Calculated properties

| formula | space group | case | functional | result |
|---|---|---|---|---|
| alpha-silver aluminate | - | -1.6% (0001) biaxial strain | rVV10 | E(ε) − E(0) 7.133 meV/atom; average of the two in-plane principal stresses (tension taken as positive) -6.082 GPa |
| Mg2Zn3S4Te | R3m | -1.5% biaxial strain in the (0001) plane | r2SCAN+rVV10+SOC | E(ε) − E(0) 3.936 meV/atom; average of the two in-plane principal stresses (tension taken as positive) -1.929 GPa |
| LiNbO3-type zinc metastannate | - | under uniaxial strain of +2.25% in the [0001] direction, other dimensions fixed | rigid-ion Morse (force field) | E(ε) − E(0) 5.197 meV/atom; longitudinal stress in uniaxial tension (+) or compression (−) 6.620 GPa |
| Si$_3$GeSn$_2$ | P3m1, trigonal | -1.5% (0001) biaxial strain | MACE-MPA-0 (machine-learned potential) | E(ε) − E(0) 4.314 meV/atom; average of the two in-plane principal stresses (tension taken as positive) -1.824 GPa |
| LiLa$_2$NbO$_6$ | P2$_1$/c, monoclinic | +4.5% [001]/[010] shear strain | WC | E(ε) − E(0) 5.393 meV/atom; shear stress component 3.039 GPa |
| MgCd$_2$HgS$_4$ | I$\bar{4}$2m, tetragonal | +1% (001) biaxial strain | mBEEF | E(ε) − E(0) 0.688 meV/atom; average of the two in-plane principal stresses (tension taken as positive) 0.525 GPa |
| ramsdellite titanium dioxide | - | -1.2% (100) biaxial strain | DFT-r2SCAN | E(ε) − E(0) 2.655 meV/atom; average of the two in-plane principal stresses (tension taken as positive) -3.145 GPa |
| CuAg$_2$C$_3$N$_3$S$_3$ | Cm, monoclinic | +1.2% (001) biaxial strain | PET-OMAD-S (machine-learned potential) | E(ε) − E(0) 0.933 meV/atom; average of the two in-plane principal stresses (tension taken as positive) 0.598 GPa |
| LiCuGa$_2$Se$_4$ | I$\bar{4}$, tetragonal | -0.75% [110] uniaxial strain | DFT-r2SCAN | E(ε) − E(0) 0.261 meV/atom; longitudinal stress in uniaxial tension (+) or compression (−) -0.505 GPa |
| frankdicksonite (barium fluoride) | - | -0.8% (110) biaxial strain | PET-OMat-S (machine-learned potential) | E(ε) − E(0) 0.745 meV/atom; average of the two in-plane principal stresses (tension taken as positive) -0.746 GPa |
| SiC | P42/mnm | -3% uniaxial strain along [100] | r2SCAN+D4 | E(ε) − E(0) 10.46 meV/atom; longitudinal stress in uniaxial tension (+) or compression (−) -10.14 GPa |
| Zn$_5$S$_2$Se$_2$Te | R3m, rhombohedral | +3% (10$\bar{1}$0) biaxial strain | Stillinger-Weber (force field) | E(ε) − E(0) 17.61 meV/atom; average of the two in-plane principal stresses (tension taken as positive) 3.940 GPa |